DFT results

[BEEF-vdW] KPdAu3C6N6 (P312): average volume per atom = 20.3 Å³/atom
[r2SCAN meta-GGA] Fe6PtPdIr2 (P4mm) (remark: not the ground state; doubtful: it relaxed to a cell whose proportions differ from the given one's by over 8%): average volume per atom = 13.4 Å³/atom
[PET-MAD-S 1.6 (machine-learned potential)] orthorhombic La1 Mg2 Pt1 (#63): average volume per atom = 23.3 Å³/atom
[PET-OMat-S (machine-learned potential)] tetragonal Ni8 Sc1 Ti2 Zn4 Zr1 (#139): average volume per atom = 13.3 Å³/atom
[HSE06+D3] tetragonal C1 Te2 (#136): average volume per atom = 40.3 Å³/atom
[PET-MAD-S 1.6 (machine-learned potential)] rhombohedral Cd2 Pb3 S3 Te2 (#160), uniaxial strain ∥ [1-100]: -1.5%: average volume per atom = 27.0 Å³/atom
[HSE06 hybrid DFT] BaSr3O8 (Fmmm): average volume per atom = 16.0 Å³/atom
[PET-MAD-S 1.6 (machine-learned potential)] orthorhombic O6 Pt3 Tc1 (#65), -1.5% (010) biaxial strain (remark: doubtful: it relaxed to a cell whose proportions differ from the given one's by over 8%): average volume per atom = 11.1 Å³/atom